Calculated properties

a film of ZnTe(110) (F-43m) on BaPdS2(110) (Cmcm) was studied in r2SCAN+rVV10, where its ideal work of separation (W_sep) equals 0.407 J/m2, its shortest interatomic distance across the interface equals 2.45 Å and its interface dipole equals 1.61 eV.
a film of BeTe(110) (F-43m) on SiS2(010) (Ibam), coincidence cell 3 was studied in r2SCAN+rVV10, where its ideal work of separation (W_sep) equals 0.176 J/m2, its shortest interatomic distance across the interface equals 3.61 Å and its interface dipole equals 0.0627 eV.
Within r2SCAN+rVV10, a film of CoSi2(111) (Fm-3m) on HfO2(10-1) (P2_1/c) (remark: this method failed a lab check: work of separation) is found to have an ideal work of separation (W_sep) of 1.43 J/m2.
Within r2SCAN+rVV10, a film of CuTe(001) (Pmmn) on BN(0001) (P6_3/mmc) (remark: this method failed a lab check: work of separation) is found to have an ideal work of separation (W_sep) of 0.315 J/m2.
Within r2SCAN+rVV10, a film of SnO(001) (P4/nmm) on MgO(100) (Fm-3m) is found to have an ideal work of separation (W_sep) of 0.287 J/m2, a shortest interatomic distance across the interface of 3.51 Å and an interface dipole of -0.00482 eV.
a film of TiN(100) (Fm-3m) on LaSn3(100) (Pm-3m) was studied in r2SCAN+rVV10, where its ideal work of separation (W_sep) equals 1.20 J/m2, its shortest interatomic distance across the interface equals 2.42 Å and its contact potential difference equals -0.465 eV.
a film of Ru(10-11) (P6_3/mmc) on ZrSiO4(110) (I4_1/amd) was studied in r2SCAN+rVV10 (remark: this method failed a lab check: work of separation), where its ideal work of separation (W_sep) equals 1.46 J/m2.
Im-3m Mo(110) on Pmmn Cu3Al(100) was studied in r2SCAN+rVV10, where its ideal work of separation (W_sep) equals 3.99 J/m2, its shortest interatomic distance across the interface equals 2.50 Å and its contact potential difference equals -0.208 eV.
Within r2SCAN+rVV10, a film of RbI(110) (Fm-3m) on BaI2(101) (Pnma), coincidence cell 3 is found to have an ideal work of separation (W_sep) of 0.323 J/m2, a shortest interatomic distance across the interface of 3.48 Å and an interface dipole of -0.916 eV.
Within r2SCAN+rVV10, a film of CdS(11-20) (P6_3mc) on Sr2SnS4(010) (Ama2) is found to have an ideal work of separation (W_sep) of 0.512 J/m2, a shortest interatomic distance across the interface of 2.59 Å and an interface dipole of 1.45 eV.
Within r2SCAN+rVV10, a film of CaTiO3(100) (Pnma) on CuAlS2(110) (I-42d) is found to have an ideal work of separation (W_sep) of 1.30 J/m2, a shortest interatomic distance across the interface of 1.78 Å and an interface dipole of -1.61 eV.
a film of MoP(10-10) (P-6m2) on Rh(111) (Fm-3m) was studied in r2SCAN+rVV10, where its ideal work of separation (W_sep) equals 4.64 J/m2, its shortest interatomic distance across the interface equals 2.24 Å and its contact potential difference equals 0.220 eV.
a film of CuAl(10-1) (C2/m) on Ti2AlC(0001) (P6_3/mmc) was studied in r2SCAN+rVV10, where its ideal work of separation (W_sep) equals 3.78 J/m2, its shortest interatomic distance across the interface equals 2.53 Å and its contact potential difference equals -0.296 eV.
Within r2SCAN+rVV10, a film of RuO2(100) (P4_2/mnm) on Na(100) (Im-3m), coincidence cell 3 is found to have an ideal work of separation (W_sep) of 2.35 J/m2, a shortest interatomic distance across the interface of 2.16 Å and a contact potential difference of 3.25 eV.
Within r2SCAN+rVV10, Pnma LaGaO3(001) on I-42d CuAlS2(110) is found to have an ideal work of separation (W_sep) of 1.45 J/m2, a shortest interatomic distance across the interface of 1.85 Å and an interface dipole of -0.954 eV.
a film of LiBr(100) (Fm-3m) on Ag2ZnSnS4(001) (I-42m) was studied in r2SCAN+rVV10, where its ideal work of separation (W_sep) equals 0.460 J/m2, its shortest interatomic distance across the interface equals 2.90 Å and its interface dipole equals 0.107 eV.
Within r2SCAN+rVV10, a film of Na3Sb(10-10) (P6_3/mmc) on MgCN2(01-12) (R-3m) is found to have an ideal work of separation (W_sep) of 0.292 J/m2, a shortest interatomic distance across the interface of 2.49 Å and an interface dipole of -0.244 eV.
Within r2SCAN+rVV10, I41/amd ScVO4(101) on I41/a BaWO4(001) is found to have an ideal work of separation (W_sep) of 0.921 J/m2, a shortest interatomic distance across the interface of 2.10 Å and an interface dipole of 0.0938 eV.
Pmn21 Cu3AsS4(010) on P-3m1 Ge2Sb2Te5(0001) was studied in r2SCAN+rVV10, where its ideal work of separation (W_sep) equals 0.309 J/m2, its shortest interatomic distance across the interface equals 3.41 Å and its interface dipole equals 0.277 eV.
bilayer MoS2 was studied in r2SCAN+rVV10 (remark: this method failed a lab check: work of separation), where its work of adhesion (W_ad) equals 0.346 J/m2.
a film of Li2O(111) (Fm-3m) on SnSe(100) (Pnma) was studied in r2SCAN+rVV10, where its ideal work of separation (W_sep) equals 0.355 J/m2, its shortest interatomic distance across the interface equals 2.89 Å and its interface dipole equals -0.516 eV.
Within r2SCAN+rVV10, a film of PbZrO3(001) (Pbam) on Ba2OTe(001) (P4/nmm) is found to have an ideal work of separation (W_sep) of 0.657 J/m2, a shortest interatomic distance across the interface of 2.72 Å and an interface dipole of 0.570 eV.
P42/n Nb3Si(100) on Pm-3m YbIn(100) was studied in r2SCAN+rVV10, where its ideal work of separation (W_sep) equals 2.89 J/m2, its shortest interatomic distance across the interface equals 2.72 Å and its contact potential difference equals -0.503 eV.
a film of YRh2(100) (Fd-3m) on ZnS(100) (F-43m), coincidence cell 2 was studied in r2SCAN+rVV10 (remark: this method failed a lab check: work of separation), where its ideal work of separation (W_sep) equals 2.95 J/m2.